According to rev-vdW-DF2, CO adsorbed on Si/Ti-terminated Ti5Si3(0001) (remark: the program warned about an electronic state) has a shortest C–Ti bond length between adsorbate and surface of 1.92 Å, a shortest O–Ti bond length between adsorbate and surface of 2.21 Å and a r(C–O) within the adsorbate of 1.29 Å.